[r2SCAN] full-Heusler Ga2RhLi: magnetization M = 0.00 Bohr magnetons per atom
[r2SCAN+rVV10] Pb2KCsCl6 (space group Amm2): magnetization M = 0.00 Bohr magnetons per atom
[PBEsol] GaCu2Ba (space group R-3m): magnetization M = 0.00 Bohr magnetons per atom
[r2SCAN] Zn3Ta3N (space group Fd-3m): magnetization M = 0.00 Bohr magnetons per atom
[r2SCAN] InMgLi (space group P63/mmc): magnetization M = 0.00 Bohr magnetons per atom
[r2SCAN+rVV10] ThCr2Si2-type Pd2SrSb2: magnetization M = 0.00 Bohr magnetons per atom
[r2SCAN] Mn2LaB6 (space group Immm): magnetization M = 0.00 Bohr magnetons per atom
[r2SCAN+rVV10] In2La4N (space group I4/mmm): magnetization M = 0.00 Bohr magnetons per atom
[r2SCAN] MnZn35O36 (space group P3m1) (remark: the magnetic order is undecided): magnetization M = 0.07 Bohr magnetons per atom
[r2SCAN] HgNi2Lu2 (space group Cmmm): magnetization M = 0.00 Bohr magnetons per atom
[r2SCAN] orthorhombic cobalt orthovanadate: magnetization M = 0.00 Bohr magnetons per atom
[r2SCAN+rVV10] CaNaBr3 (space group R-3): magnetization M = 0.00 Bohr magnetons per atom